Computed values

| Compound | Space group | Theory | Remark | Result |
|---|---|---|---|---|
| YCrO3 | Pnma | the RPA on the spins' coupling (on r2SCAN+U's orbitals) | - | RPA ferromagnetic stabilization energy -28 meV per magnetic atom; J_RPA for the M–X–M superexchange path -4.7 meV |
| ZnMnF5 | C2/c | the RPA on the spins' coupling (on r2SCAN+U's orbitals) | - | RPA ferromagnetic stabilization energy -9 meV per magnetic atom; J_RPA for the M–X–M superexchange path -4.5 meV |
| F19O5V6 | Cm, No. 8 | the RPA on the spins' coupling (on r2SCAN+U's orbitals) | too small to rank the orders | RPA ferromagnetic stabilization energy -1 meV per magnetic atom |
| MnO6SeSr | P312, No. 149 | the RPA on the spins' coupling (on r2SCAN+U's orbitals) | - | RPA ferromagnetic stabilization energy -9 meV per magnetic atom |
| TiV2O4 | Fd-3m | the RPA on the spins' coupling (on r2SCAN+U's orbitals) | - | RPA ferromagnetic stabilization energy -196 meV per magnetic atom |